First-principles data

1. KGeH₃ [Pm], Sb atom occupying a Ge lattice site, 1-in-6 replacement: WC (remark: doubtful: it includes the strain energy of another functional's geometry) ΔE_sub 1.94 eV
2. Ni₅SiSeS [Cmcm]: r2SCAN+D3(BJ) mean atomic volume 13.3 Å³/atom
3. NbMnPd₁₄ [P4/mmm], neutral Pd vacancy (site 3 of 5), 32 atoms per supercell: rMS-RPBEl electronic DOS in a window of about ±0.4 eV centered on the Fermi energy 1.023 states/eV per atom, spin polarization near EF -4.22 %, total spin magnetic moment of the cell 9.881 Bohr magnetons, largest on-site spin moment 4.096 Bohr magnetons
4. TiSn2S2Se4 [P-3m1], Cl substituting for Se (next to 3 Ti), 1 in 16: r2SCAN+D3(BJ) (remark: doubtful) ΔE_sub -0.97 eV
5. RaCa₂Sb₂ [P-3m1], (10-11) facet, t_film = 11.9 Å: SCAN IP 3.56 eV
6. SrLaAgS₂Te [Cmcm], neutral Te vacancy, 36-atom supercell, elemental reference states: HSE06 (remark: doubtful: it includes the strain energy of another functional's geometry) formation energy 2.38 eV
7. MnCoPt₆ [P4/mmm]: PBEsol (remark: not the ground state) electronic DOS in a window of about ±0.4 eV centered on the Fermi energy 1.127 states/eV per atom, spin polarization near EF -21.56 %, largest on-site spin moment 3.759 Bohr magnetons
8. Fe₃Ir [Fm-3m], Mn atom occupying a Fe lattice site (next to 8 Fe), 1-in-24 replacement: PBEsol electronic DOS in a window of about ±0.4 eV centered on the Fermi energy 0.960 states/eV per atom, spin polarization near EF 5.34 %, total spin magnetic moment of the cell 68.11 Bohr magnetons, largest on-site spin moment 2.669 Bohr magnetons
9. ordered Hf₀.₅Zr₀.₅Se₃ [P-1]: rev-vdW-DF2 calculated energy gap 0.37 eV
10. CsK₂AsO₄ [I-42m], (100) facet, t_film = 9.6 Å: HSE03 calculated minimum direct band gap 4.100 eV
11. SnGe₅S₃Te₃ [P1], Ga atom occupying a Ge lattice site (site 3 of 5), 1-in-10 replacement: r²SCAN (remark: doubtful: it includes the strain energy of another functional's geometry) ΔE_sub -0.17 eV
12. Ca₃Mg₄Sc [P4/mmm], (110) facet, t_film = 13.4 Å: r²SCAN electronic DOS in a window of about ±0.2 eV centered on the Fermi energy 0.902 states/eV per atom